Computed values

Crystal; Symmetry; Case; Method; Remark; Result
Ga2AlPAs2; I-4m2; -; DFT (PBEsol); -; maximum phonon frequency at Γ (simulation cell) 386.6 cm^-1
Lu2NbVO8; I-4; -; PET-OMAD-S (machine-learned potential); -; maximum phonon frequency at Γ (simulation cell) 771.4 cm^-1
In2ZnCu2Se5; Cm; -; r2SCAN meta-GGA; -; maximum phonon frequency at Γ (simulation cell) 232.1 cm^-1
KCuCdS2; Cmme; -; DFT (PBEsol); -; maximum phonon frequency at Γ (simulation cell) 408.1 cm^-1
GaBiSc2O; P4/mmm; -; MACE-MPA-0 (machine-learned potential); -; maximum phonon frequency at Γ (simulation cell) 383.2 cm^-1
AlZn3Li2; R-3m; -; MACE-MPA-0 (machine-learned potential); -; maximum phonon frequency at Γ (simulation cell) 329.6 cm^-1
In4AsPSb2; I-4; -; optB88-vdW; -; "maximum phonon frequency at Γ (simulation cell) 282.6 cm^-1; mixing energy relative to In2AsSb and In2PSb in the I-42d structure 0.752 meV per atom"
ZnLaCsTe3; Cmcm; -; r2SCAN meta-GGA; -; maximum phonon frequency at Γ (simulation cell) 183.8 cm^-1
In2Sb2SeSTe4; Cm; -; rVV10; -; "maximum phonon frequency at Γ (simulation cell) 188.9 cm^-1; mixing energy relative to InSbSeTe2 and InSbSTe2 in the C2/m structure 3.271 meV per atom"
IrPS; P213; -; DFT (PBEsol); -; maximum phonon frequency at Γ (simulation cell) 468.8 cm^-1
VGe3S8; Immm; -; MACE-MPA-0 (machine-learned potential); not the ground state; maximum phonon frequency at Γ (simulation cell) 345.9 cm^-1
K2RbCsO4; C2; -; r2SCAN meta-GGA; -; "maximum phonon frequency at Γ (simulation cell) 829.0 cm^-1; mixing energy relative to CsKO2 and RbKO2 in the C2/c structure 2.138 meV per atom"
SnInAg; Ima2; -; DFT (PBEsol); doubtful: the k-mesh, or the interpolation on it, may be too coarse; maximum phonon frequency at Γ (simulation cell) 169.3 cm^-1
Cu4PbSrO4; I-4m2; -; MACE-MPA-0 (machine-learned potential); -; maximum phonon frequency at Γ (simulation cell) 564.9 cm^-1
Rb2ICl; Amm2; -; HSE06 hybrid DFT; -; "maximum phonon frequency at Γ (simulation cell) 108.3 cm^-1; mixing energy relative to RbI and RbCl in the P63/mmc structure 22.72 meV per atom"
SiGe; Pmna; -; DFT-LDA; -; maximum phonon frequency at Γ (simulation cell) 498.7 cm^-1
AlGdTe2; P1; -; r2SCAN meta-GGA; -; "maximum phonon frequency at Γ (simulation cell) 294.9 cm^-1; maximum spin magnetic moment on a single atom 7.090 μB"
BeTe; F-43m; -; DFT (PBEsol); -; maximum phonon frequency at Γ (simulation cell) 544.0 cm^-1
CuAgZr2; P4mm; -; PET-OMat-S (machine-learned potential); -; maximum phonon frequency at Γ (simulation cell) 219.0 cm^-1
Ag6SbAsO8; P23; -; MACE-MPA-0 (machine-learned potential); -; maximum phonon frequency at Γ (simulation cell) 686.7 cm^-1
InBiS2; C2/m; at 8 GPa; SevenNet-l3i5 (machine-learned potential); -; maximum phonon frequency at Γ (simulation cell) 347.4 cm^-1
BaMnSO; P21/m; +1% biaxial strain in the (010) plane; DFT (PBEsol); doubtful: it relaxed to a cell whose proportions differ from the given one's by over 8%; "maximum phonon frequency at Γ (simulation cell) 625.6 cm^-1; maximum spin magnetic moment on a single atom 3.460 μB; energy relative to the unstrained structure 1.828 meV per atom; mean biaxial stress (tension positive) 1.512 GPa"
Cr2MnSe4; P-1; biaxially strained by -3% in the (001) plane; r2SCAN meta-GGA; -; "maximum phonon frequency at Γ (simulation cell) 301.6 cm^-1; maximum spin magnetic moment on a single atom 4.373 μB"
K2PdTe2; Immm; -; DFT (PBEsol); -; maximum phonon frequency at Γ (simulation cell) 202.8 cm^-1